wurtzite AlN in P63mc, Pt on Al's site, charge +1, spin 1, about C3v symmetry, nucleus: Al with 4 N at 1.88 to 1.94 Å, 3.22 Å from the atom with the most spin, mean of 3 alike by HSE06 (remark: the isotropic part lacks core polarization) => ²⁷Al isotropic hyperfine coupling constant 4.00 MHz, axial part b of the aluminum-27 hyperfine interaction (A∥ = A$_{iso}$ + 2b) 0.55 MHz
α-aluminum oxide in R$\bar{3}$c, rhombohedral, substitutional Be on the Al site (BeAl), charge +2, spin 3/2, about C3 symmetry, nucleus: Al with 6 O at 1.85 to 1.97 Å, 1.92 Å from the atom with the most spin, mean of 3 alike by r2SCAN on HSE06 geometries (remark: the isotropic part lacks core polarization) => ²⁷Al isotropic hyperfine coupling constant -5.51 MHz, axial part b of the aluminum-27 hyperfine interaction (A∥ = A$_{iso}$ + 2b) 0.34 MHz